crystal; space group; case; experimental value; method; remark; conduction-band effective mass [m_0]
cubic Cs3Sb; -; +1.2% [110] uniaxial strain; -; DFT (PBE); -; 0.17
KBiHf2O6; Amm2; under biaxial strain of +0.75% in the (100) plane; -; DFT (PBEsol); doubtful; 1.11
ordered Cd0.75Mg0.25S0.5Se0.5; Cmm2; -; -; r²SCAN+D3(BJ); -; 0.17
CdZn3S3Se; R3m; -; -; r2SCAN meta-GGA; -; 0.17
InScAlN3; P2_1; -; -; DFT (PBE); -; 0.48
orthorhombic ZnSiN2; -; -1.5% [010] uniaxial strain; -; DFT (PBE); -; 0.33
Sn3Se5S; -; 2D sheet; -; DFT (PBE); -; 0.34
Sb2Se3; Pnma; under biaxial strain of +1.5% in the (100) plane; unstrained Sb2Se3 (Pnma): electron mass = 2.2 m_e; PBE+D3(BJ); -; 0.30
Ca3AsPO8; R3m; -; -; DFT (PBE); -; 0.51
GaAl2BN4; P3m1; -; -; DFT-LDA; doubtful; 0.34
SrTi2GeO6; P4/mmm; -; -; r2SCAN meta-GGA; doubtful; 0.63
Cd2ZnSeTe2; P3m1; -; -; DFT (PBE); -; 0.06
HgS; P3_221; -; HgS (zinc blende, F-43m): electron mass = 0.05 m_e; PW91; -; 0.72
ordered ScGa0.5Al0.5O3; R3; -; -; DFT (PBE); -; 0.75
SnSiC2; R3m; -; -; LAK; -; 0.32
ordered In0.5GaAl0.5O3; Cm; -1% [001] uniaxial strain; -; DFT-LDA; -; 0.24